{"formula": "Nb5P6Ta(010) slab", "sg": "Imm2, No. 44", "case": "15.1 Å film", "xc": "DFT (PBEsol)", "work function [eV]": 4.7}